DFT results

Calculations on HfTaCo6Al4 (space group #25) with PET-OMat-S (machine-learned potential) yield a volume of 12.9 Å³/atom.

With WC, we obtain for Al2CO (space group #160) a computed band gap of 0.00 eV.

With DFT (LDA), we obtain for TiSiO4 (space group #216) a lowest optical phonon at the zone centre (negative if imaginary) of 15.47 cm⁻¹.

Calculations on CuGeP2 (space group #122) (in the CuSnP2 lattice) with DFT (PBE) yield a density of states within about 0.2 eV of the Fermi level of 0.586 states/eV per atom.

With DFT (PBEsol), we obtain for ordered Hf0.75Ti0.25N (space group #11) ((100) in-plane biaxial strain of +2.4%) a longest distance from Ti to its first shell of neighbours of 2.322 Å and a strain normal to the (100) plane of -1.554 %.

With DFT (PBE), we obtain for FeCoPdNi (space group #47) (uniaxially strained by -1.5% along [010]) a density of states within about 0.2 eV of the Fermi level of 0.715 states/eV per atom, a spin polarisation near the Fermi level of -60.16 %, a largest spin moment on one atom of 2.923 μB, an energy relative to the unstrained cell of 1.069 meV/atom and a uniaxial stress, positive in tension of -1.796 GPa.

Calculations on ordered GaAs0.25P0.75 (space group #215) (uniaxially strained by -2.4% along [110]) with DFT (PBE) yield a computed smallest direct gap of 1.068 eV.

Calculations on YIn5N6 (space group #12) (in the YSc5N6 lattice) with DFT (PBE) yield a mean electron mass of 0.12 m_e.

Calculations on PtPdSe4 (space group P21/c) (at 0.5 GPa) with rev-vdW-DF2 yield a lattice constant a of 5.790 Å, a lattice constant b of 5.920 Å, a lattice constant c of 7.672 Å, a density of 7.798 g/cm³, a mean distance to the nearest neighbour of 2.447 Å and a shortest distance from Se to its first shell of neighbours of 2.439 Å.

With PBE+D3(BJ), we obtain for ReSeTe (space group P-3m1) an energy of formation of 0.07 eV/atom.

With DFT (PBEsol), we obtain for Al4PAs2Sb (space group #25) ((001) in-plane biaxial strain of +3%) a lowest optical phonon at the zone centre (negative if imaginary) of 69.66 cm⁻¹.

With rev-vdW-DF2, we obtain for GeSb2Te4 (space group R3m) (+3.6% shear strain between [1-100] and [11-20]) an energy relative to the unstrained cell of 3.607 meV/atom and a shear stress of 1.029 GPa.

Calculations on Ag5AuSn2 (space group #6) with DFT (PBE) yield a computed band gap of 0.00 eV.

With DFT (PBE), we obtain for RbScF4 (space group #127) (remark: without LO-TO splitting) a top optical phonon of 572 cm-1.

Calculations on Sb2S2Te (space group I4/mmm) with DFT (r2SCAN) (remark: doubtful) yield a density of states within about 0.2 eV of the Fermi level of 0.113 states/eV per atom.

With DFT (PBE), we obtain for BaSrHf2O6 (space group Fm-3m) (+1% biaxial strain in the (111) plane, other dimensions held) a computed smallest direct gap of 3.531 eV.